First-principles data

| formula | space group | case | theory | remark | result | experimental value |
|---|---|---|---|---|---|---|
| tellurobismuthite (bismuth(III) telluride) | - | - | Meep, on r2SCAN with the gap of HSE06 | - | polarization contrast ratio of the wire grid at a wavelength of 193 nm 6.0 dB; wire-grid pass-axis transmission (193 nm) 21 % | - |
| Re7Ni9 | I4/mmm | (110) surface | r2SCAN | - | γ_surf 2.87 J/m² | - |
| Cr3BO6 | No. 62 | - | HSE06 | without scattering by spins | lattice thermal conductivity along the a axis at 300 K from the Boltzmann transport equation with HSE06 32.03 W/m-K; phononic thermal conductivity κph parallel to the crystallographic b axis at 300 K from the BTE at the HSE06 level 33.76 W/m-K; c-axis κl at T = 300 K obtained by solving the BTE at the HSE06 level 34.75 W/m-K; isotopically pure mean κL at 300 K (HSE06, BTE) 34.11 W/m-K; HSE06 BTE lattice thermal conductivity κL in the best-conducting direction at 300 K 34.75 W/m-K | - |
| zirconium orthosilicate | No. 141 | - | PBE0, of the electrons alone, at long wavelengths | - | real part of the refractive index 1.915; refractive index anisotropy (Δn) 0.056 | refractive index = 1.923 (zircon, white light), size of the birefringence = 0.058 (zircon, normal (not metamict) type) |
| Sb3Te2S | No. 164 | - | r2SCAN+rVV10 | - | formation energy from the elements -0.15 eV atom⁻¹ | - |
| CdSn2As2 | R-3m | - | r2SCAN+rVV10 | - | mean atomic volume 24.2 Å³ per atom | - |
| yttrium zinc aluminum germanide YZnAlGe2 | No. 156 | - | isotropic Eliashberg theory in r2SCAN | - | r2SCAN superconducting transition temperature from isotropic Eliashberg theory including any spin-orbit correction 0.0 K | - |
| tin tungsten oxide Sn3WO6 | No. 173 | - | r2SCAN+rVV10 | - | formation energy from the elements -1.74 eV atom⁻¹ | - |
| Zr-Cu-Ga compound Zr3Cu4Ga4 | No. 71 | - | r2SCAN | - | G 76 GPa; Young's modulus 191 GPa | - |
| DyMoO4Br (100) surface | No. 2 | - | r2SCAN | 4f levels left out | valence band maximum below the vacuum level 7.98 eV | - |
| Na2Mg3Mo4O16 | P1 | - | r2SCAN | - | G 28 GPa; Young's modulus 73 GPa | - |
| Cu2ZnGeTeS3 | Cm | - | phonons at Γ and the response to a field (r2SCAN) | - | relative permittivity εr (static, AMSET input) 12.2; effective polar optical phonon energy 32 meV | - |
| calcium lanthanum tantalum oxide Ca2LaTaO6 | No. 7 | - | r2SCAN | - | mean atomic volume 13.6 Å³ per atom | - |
| indium telluride In2Te | No. 164 | - | r2SCAN+rVV10 | - | compression modulus 31 GPa | - |
| Zr4NbTe4 | I4/m | - | r2SCAN | - | crystal density 7.17 g/cm3; E_hull (compound itself excluded from the hull) -1 meV atom⁻¹; crystal binding energy relative to isolated atoms 5.17 eV atom⁻¹; density of states at the Fermi energy 0.46 per eV per atom | - |
| zinc-blende cadmium selenide | - | - | QSGW | - | Eg^dir (QSGW) 2.14 eV | band gap = 1.7 eV (sphalerite, 300 K, direct) |